{"formula": "tetragonal BaIrInGe", "sg": "No. 129", "xc": "DFT (r2SCAN)", "N(E_F) [per eV per atom]": 0.26}
{"formula": "scheelite-type NH4TcO4", "xc": "hybrid DFT (HSE06)", "calculated band gap [eV]": 4.85}